Computed values

Calculations on the (010) surface plane of Nb2AsP (Imm2, #44) (5.1 Å film) with PBE yield a density of states within about 0.2 eV of the Fermi level of 0.872 states/eV per atom. With r2SCAN+SOC, we obtain for the (11-20) surface plane of MoRu (P-6m2, #187) (8.2 Å film) a density of states within about 0.2 eV of the Fermi level of 0.895 states/eV per atom. With PBE, we obtain for the (111) surface plane of fcc silver (7.2 Å film) (remark: doubtful) a density of states within about 0.2 eV of the Fermi level of 0.308 states/eV per atom. Calculations on the (010) surface plane of beta-tungsten diphosphide (11.1 Å film) with PW91 yield a density of states within about 0.2 eV of the Fermi level of 0.369 states/eV per atom. With PBE, we obtain for the (100) surface plane of BaYAs (I4/mmm, #139) (6.7 Å film) a density of states within about 0.2 eV of the Fermi level of 1.117 states/eV per atom. Calculations on the (100) surface plane of orthorhombic osmium diboride (5.7 Å film) with PBE yield a density of states within about 0.2 eV of the Fermi level of 0.337 states/eV per atom. Calculations on the (010) surface plane of Nb2Cr2CN (P21/m, #11) (9.1 Å film) with r²SCAN yield a density of states within about 0.2 eV of the Fermi level of 0.628 states/eV per atom. With PBEsol, we obtain for the (010) surface plane of VMoH (Cm, #8) (6.3 Å film) a density of states within about 0.2 eV of the Fermi level of 0.714 states/eV per atom.